First-principles data

Calculations on a free-standing (101) film of 6 cation layers cut from tetragonal (P42/nmc) ZrO2 (indexed on a 3.6 × 3.6 × 5.2 Å cell, bare, doped with 1 Ba for Zr and 1 O vacancy per 45 Å² cell, dopants in the outermost cation layer) with LDA on r2SCAN+rVV10 geometries (remark: not checked against measurements) yield a Ba solution energy with rock-salt BaO as the Ba source and monoclinic ZrO₂ as the sink of -1.939 eV per Ba and a doping-induced shift of the dopant-side vacuum level relative to the far-side vacuum level of -1.22 eV.
Calculations on an adatom of Mo on free-standing monolayer MoSi2N4 with dielectric-dependent range-separated hybrid r2SCAN yield a q_max (stable charge states) of 1 e and a stable charge state, min. of 0.00 e.
With RPBE//r2SCAN+rVV10, we obtain for the reaction O-H* + SiH3(NiPr2) → O-SiH3* + HNiPr2 (first ligand exchange) on monoclinic ZrO₂(001) hydroxylated to 7.5 bridging OH/nm² (1.07 nm² cell) (remark: not checked against measurements) a net energy change from isolated reactants to isolated products at the most favorable site examined of -0.64 eV.
Calculations on a surface O atom (bonded to H and 2 Al, and to Al of the adsorbate; donating 2 H bonds to O; 0.1 Å above the adsorbate-free surface's top heavy atom) beside the adsorbed product of the step O-AlEt2* + O3 → O-AlEt(CH2CH2-OOOH)* (earlier: AlEt3 monomer binds at O-H and loses Et as C2H6) on hydroxylated α-Al₂O₃(0001) termination with 15.3 μ-OH/nm² (coverage 0.73 per nm²) with r2SCAN ΔSCF on r2SCAN+rVV10 geometries (remark: its lab check passed, but had no case like this; the product may have lower forms) yield an E_B(O 1s) (adsorbate-free surface E_vac = 0, calibrated to one experimental line) of 535.88 eV, a ΔE_B(O 1s) relative to the substrate line of 1.64 eV, an O 1s CLS in the initial-state approximation, relative to the substrate peak of 1.16 eV and a core-hole screening contribution to the O 1s BE shift relative to the substrate signal of 0.48 eV.
Calculations on diffusion of the interstitial H along the coincidence interface of Al3Sc(111) with Ru(0001) (matched at 3:13 surface cells, rotated by 16.1°, Ru strained by 2.7% and 2.7%) with DFT-r2SCAN (remark: this method missed its lab check; an idealized interface) yield an E_m along [101̄] of 0.39 eV, an E_m along [1̄21̄] of 0.39 eV, a lowest-direction migration energy relative to bulk of 0.24 eV and a migration barrier in the easiest direction minus the bulk's, plus the segregation energy of -0.41 eV.
Calculations on the Sb impurity on the (111) surface of cubic copper (Cu) in Fm3̄m (unreconstructed, with the A step (close-packed, with a square microfacet), on the vicinal (557) surface with terraces 12.4 Å wide, one Sb per 7.6 Å of step, with Sb in place of a top-layer Cu atom at the step's foot) with DFT-PBEsol yield a z − z(unrelaxed step edge) of -1.46 Å, a lateral offset from the unrelaxed step edge toward the lower terrace of 1.66 Å and a nearest Sb–Cu separation of 2.50 Å.
Calculations on (Al, Li)-codoped rock-salt MgO (2 Al and 2 Li replacing Mg, 16 formula units) (lowest arrangement found, stress-free, space group P4/mmm) with r2SCAN+rVV10 (remark: not checked against measurements) yield an O contribution to the valence band maximum of 0.97, a normalised weight w_O at the conduction band edge of 0.50, a normalised weight w_Mg at the conduction band edge of 0.34, a normalised weight w_Al at the conduction band edge of 0.10 and a normalised weight w_Li at the conduction band edge of 0.07.
Calculations on the surface reaction SiH₃N(CH₃)₂* → SiH₂N(CH₃)₂* + H* on silicon-terminated NiSi₂(111) precovered with 5.2 CH₂CHCH₂/nm² (1.15 nm² cell) with harmonic transition-state theory on r2SCAN+rVV10//rev-vdW-DF2 (remark: the same calculation in rev-vdW-DF2 missed its lab check on clean surfaces' barriers; the surface itself rearranges; the layer has a lower arrangement that the search missed; the search may have missed a lower arrangement of the layer; the barrier may be too low, as DFT didn't follow the whole path; may be too fast, as any rise to the separated fragments isn't counted) yield a log10 k_f(200 °C) in s⁻¹ of -9.6, a log10 k_f(300 °C) in s⁻¹ of -5.9 and a log10 k_f(400 °C) in s⁻¹ of -3.2.
With r2SCAN ΔSCF, we obtain for an In atom (neighbours O at 2.07, 2.09, 2.16, 2.23, 2.37 and 2.55 Å; nearest metal Ga at 3.20 Å; 3.06 Å from the defect) at interstitial H (charge +1; as a hydroxyl; nearest metals In at 2.5 Å, In at 2.5 Å, In at 2.8 Å, In at 3.0 Å and In at 3.1 Å) in amorphous InGaO_x (In/Ga = 2/1) (remark: not checked against measurements; a learned potential made the glass; without the cell's charged background, about 0.2 eV higher per unit of positive charge) an In 3d chemical shift in binding energy, referenced to the average of all In sites in the defect-free film of 0.34 eV.
With detailed balance with unit sticking on r2SCAN+rVV10//rev-vdW-DF2, we obtain for CH₃I on Pt(111) (remark: the same calculation in rev-vdW-DF2 missed its lab check on binding energies) a lg(k_des/s⁻¹) at T = 200 °C of 2.6, a lg(k_des/s⁻¹) at T = 300 °C of 4.7 and a lg(k_des/s⁻¹) at T = 400 °C of 6.2.
With PBEsol with spin-orbit coupling, we obtain for an α-In2Se3-type monolayer of AlInSe2Te (Se-Al-Te-In-Se from the bottom) (relaxed from a polar start, fourfold metal below and sixfold above) (remark: not checked against measurements; rough, as the gap is nearly or fully closed; the polar form is unstable; another form is lower than the polar one) an E_VBM − E_vac (top-side vacuum, k at 0.11 of Γ→K) of -5.180 eV and an E_CBM at wave vector 0.07 × ΓK w.r.t. the vacuum above the top surface of -5.095 eV.
Calculations on a single Ni adatom at a B step (with a triangular microfacet) of Pd(111) with r2SCAN+rVV10 (remark: this method missed its lab check on metal adatoms; the slab's magnetism may be an artefact) yield an E_ads(step foot) relative to the gas-phase atom (negative = exothermic) of -4.490 eV.